First-principles data

[r2SCAN molecular dynamics] Si3N4, primary N recoil, β-Si3N4-type, C3-axis site, 3 Si neighbours, 182-atom cell, 0 K, knock-on launched along four-index [-0.96 1 -0.04 0.97], 15° off the nearest bond, miss distance 0.5 Å to the Si atom 1.7 Å ahead, single run at 42.8 eV recoil energy: kinetic energy of the primary knock-on atom at 26.39 fs = 1.26 eV, kinetic energy of the primary knock-on atom at 38.66 fs = 0.91 eV, kinetic energy of the primary knock-on atom at 58.76 fs = 0.84 eV, kinetic energy of the primary knock-on atom at 89.06 fs = 0.35 eV, kinetic energy of the primary knock-on atom at 130.44 fs = 0.10 eV, kinetic energy of the primary knock-on atom at 195.22 fs = 0.09 eV
[r2SCAN] WC [P-6m2, No. 187], vacancy-mediated migration of Be, substituting for C, as a complex with a vacant C site (remark: not checked against measurements; activation energies built on it missed their lab check): migration energy in the (001) plane = 3.25 eV, Em (3D), upper bound = 4.89 eV, energy of the highest solute–vacancy exchange transition state above the lowest-energy solute–vacancy pair = 0.79 eV
[r2SCAN+rVV10] GeSe2 in the amorphous state, reaction Ge-Se + NH3 → Ge-NH2 + H-Se of one molecule with one Ge-Se bond, with the unreacted molecule near a typical 2.4 Å bond between the Ge to be attacked (4 Se neighbors) and the leaving Se (2 Ge neighbors, bond angle 101°) (remark: a learned potential made the glass): net charge on the attacked Ge by Bader partitioning = 1.10 e, Bader charge on the leaving Se atom = -0.54 e, partial charge (Bader) on the molecule's N = -1.21 e, Bader charge on the transferred H atom = 0.44 e
[RPBE//rev-vdW-DF2] reaction Rh(MeCp)(chd)* → Rh(chd)* + (MeCp)* on Rh(100), chd: 1,3-cyclohexadiene (remark: an adsorbed state has a lower form, perhaps behind a barrier; the path may rise further; only an estimate, as no saddle converged; the reactant is unbound in this method, so this means little): activation energy (Ea) relative to the adsorbed reactant state = 0.21 eV
[HSE06-D3(BJ)//r2SCAN+rVV10 with a ωB97M-V cluster correction] α-cristobalite SiO2(101) with 4.9 single silanols per nm², reaction O-H* + Sn(OMe)4 → O-Sn(OMe)3* + MeOH (first ligand exchange), 1.63 nm² cell (remark: r2SCAN+rVV10 missed its lab check on barriers): activation energy from the adsorbed state = 0.50 eV, TS energy relative to isolated reactants = -1.21 eV, Ea,rev (from adsorbed products) = 0.63 eV, effective activation barrier E_eff (maximum height of any state above any preceding state, desorption included) = 0.78 eV
[r2SCAN with semicore states] amorphous In-Zn oxide (In:Zn = 2:1), In atom (bonded to 6 O at 2.12 to 2.40 Å), defect-free, quenched sample 4 (remark: such values missed their lab check, which had only other elements; a learned potential made the glass): indium-115 quadrupolar coupling C_Q = -245 MHz
[r2SCAN+rVV10//rev-vdW-DF2] reaction Ru(C2H5)Cp(CO)2* + O* → Ru(C2H5)(CO)2* + cyclo[CH(O)CHCHCHCH]* on Ru(10-11) (remark: this method puts whole depositions too far uphill): ΔEr (each adsorbed species calculated separately) = -0.36 eV
[r2SCAN] Al diffusion along the coincidence interface of Ru(0001) with O-terminated α-quartz SiO2(0001), matched at 13:4 surface cells, rotated by 13.9°, SiO2 strained by -0.9% and -0.9% (remark: this method missed its lab check; an idealized interface): segregation energy from the energetically most favorable site in bulk ruthenium (negative if exothermic) = -3.18 eV